Computed values

formula & symmetry & case & functional & remark & substitutional energy [eV] \\
\hline
CdCuNaS$_{2}$ & P3m1 & Al$_\text{Cd}$ defect, 1 of 9 replaced & DFT (PBEsol) & doubtful & -0.03 \\
In$_{3}$SbTe$_{6}$ & P2$_{1}$/m & I$_\text{Te}$ defect (site 1 of 6), 1 of 24 replaced & PET-OMAD-S+D3(BJ) (machine-learned potential) & - & -0.58 \\
BaPt2P & I41/amd & Te substituting for P, 1 in 8 & SG4 & doubtful: it includes the strain energy of another functional's geometry & 0.61 \\
YIn7 & Fm-3m & Tl substituting for In (next to 10 In and 2 Y), 1 in 28 & mBEEF & doubtful: it includes the strain energy of another functional's geometry & 0.14 \\
rhombohedral CoIrF₆ & R3̄ & Fe-on-Co substitution (Fe_Co), 1-in-4 replacement & DFT (PBEsol) & - & -1.18 \\
Zr$_{5}$Si$_{4}$ & P6$_{3}$/mcm & Ge$_\text{Si}$ defect (13-fold site), 1 of 16 replaced & MACE-MPA-0 (machine-learned potential) & - & -0.07 \\
SnTi$_{2}$NbS$_{8}$ & C2 & Zr$_\text{Ti}$ defect (site 1 of 2), 1 of 8 replaced & HSE06+D3(BJ) & - & -0.72 \\
Ga$_{3}$AgCa$_{2}$Ge$_{4}$ & C222 & Li$_\text{Ga}$ defect (4-fold site), 1 of 9 replaced & DFT (r2SCAN) & - & -1.27 \\
VRh & P4/mmm & Mn substituting for V, 1 in 16 & DFT (PBEsol) & - & 0.31 \\
Al$_{2}$Pt$_{4}$ScY & P-6m2 & Ge$_\text{Al}$ defect, 1 of 8 replaced & r2SCAN+rVV10 & - & 0.82 \\
KHgC2N2I & Cmcm & In substituting for Hg, 1 in 6 & hybrid DFT (HSE06) & doubtful: it includes the strain energy of another functional's geometry & 1.23 \\
Ti$_{3}$CN$_{2}$ & P2$_{1}$/m & Cl$_\text{C}$ defect, 1 of 4 replaced & DFT (r2SCAN) & - & 2.08 \\
Ga$_{2}$Ag$_{3}$Sc$_{2}$ & C2/m & Hg$_\text{Ga}$ defect, 1 of 8 replaced & PET-OMat-S (machine-learned potential) & - & 0.81 \\
MgO (magnesium monoxide) & Fm-3m & Hf$_\text{Mg}$ defect, 1 of 27 replaced & r2SCAN+D3(BJ)-ATM & - & 5.07 \\
GaCo$_{2}$Fe & Fm-3m & Ru$_\text{Fe}$ defect, 1 of 8 replaced & PET-OMat-S (machine-learned potential) & - & 1.13 \\
V$_{3}$O$_{7}$ (trivanadium heptaoxide) & Pmmn & Cl$_\text{O}$ defect (site 1 of 3), 1 of 28 replaced & r2SCAN+rVV10 & - & 1.31 \\